Computed values

1. Y₂IrGa₃ in No. 8: PBEsol computed energy band gap 0.00 eV